DFT results

Task: estimate the r²SCAN+rVV10 result for monoclinic CeK2Se3 (C2/m).
Answer: EFG Vzz (Ce) 2.05 ×10²¹ V/m² and EFG asymmetry parameter η at the Ce site 0.37

Task: estimate the r²SCAN+U result for orthorhombic VRbF4 (Cmmm).
Answer: antiferromagnetic ordering temperature 38 K, magnetic transition temperature (MFA) 85 K, Curie–Weiss θ -90 K, spin wave (SW) bandwidth WSW 22 meV, maximum magnon propagation speed 9.2 km s⁻¹ and slowest spin-wave velocity vsw 0.94 km s⁻¹

Q: What does DFT (r2SCAN) give for hexagonal Al3NiMg3Ge2 (P-62m)?
A: The average Bader charge of Mg is 1.61 e, the average Bader charge of Ni is -3.49 e, the average Bader charge of Al is 1.29 e and the average Bader charge of Ge is -2.60 e.

Task: estimate the r²SCAN+U+rVV10 shifted to the HSE06 gap result for triclinic V3TeI4Br3 (P1).
Answer: calculated offset of the absorption onset above the band gap 0.07 eV, threshold energy for direct absorption of 10 per micrometer 1.70 eV, direct-transition absorption coefficient α(589 nm) 12 per μm and maximum theoretical PV efficiency for a 0.5-micrometer-thick absorber (direct absorption only) 29.0 %